Simulation summary

Calculations on Br2 on clean CoSi2(111) with a Si-Co-Si trilayer termination (coverage 0.91 per nm², reacted: split into 2 × Br (on Co and Si), 1 Br-Br bond opened) with vdW-DF2 (remark: not checked against measurements) yield a reactive adsorption energy relative to the gas-phase molecule (negative = exothermic) of -2.61 eV.